First-principles data

| Formula | Symmetry | Method | Elastic Debye temperature [K] |
|---|---|---|---|
| orthorhombic Rh5Al3 | #65 | PBEsol | 428.3 |